Simulation summary

At the TM level, TaWMo<sub>4</sub> [Cmmm] shows a formation energy from the elements of -0.10 eV per atom.
At the r²SCAN level, Pt3Si [I4/mcm] shows a formation energy from the elements of -0.49 eV per atom. In the lab, Pt3Si (phase not stated) shows a formation enthalpy of -210.9 kJ/mol.
At the HSE06 level, PbSi<sub>7</sub>C<sub>8</sub> [R3m] (remark: doubtful: it includes the strain energy of another functional's geometry) shows a formation energy from the elements of 0.05 eV per atom.
At the LDA level, RbKNaAs [F-43m] shows a formation energy from the elements of -0.37 eV per atom.
According to TPSS, NbTa<sub>2</sub>W<sub>3</sub> [Amm2] (remark: doubtful: it includes the strain energy of another functional's geometry) has a formation energy from the elements of -0.07 eV per atom.
According to WC, ordered Ta<sub>0.25</sub>Nb<sub>0.75</sub>C [Pm-3m] has a formation energy from the elements of -0.64 eV per atom.
At the BEEF-vdW level, Pb4SSe2Te [P4/mmm] shows a formation energy from the elements of -0.54 eV per atom.
According to PBEsol, Y4GaN5 [Immm] has a formation energy from the elements of -1.41 eV per atom.
At the SevenNet-l3i5 (machine-learned potential) level, Nb<sub>4</sub>B<sub>2</sub>SnSb [P-6m2] shows a formation energy from the elements of -0.46 eV per atom.
According to HSE06, Sc4BiSb3Te4 [I4mm] has a formation energy from the elements of -0.91 eV per atom.
At the r²SCAN level, Ba<sub>2</sub>Au<sub>3</sub>Ga [Pmm2] shows a formation energy from the elements of -0.75 eV per atom.
According to MACE-MPA-0 (machine-learned potential), Mg<sub>4</sub>SiGeO<sub>8</sub> [P3m1] has a formation energy from the elements of -2.67 eV per atom.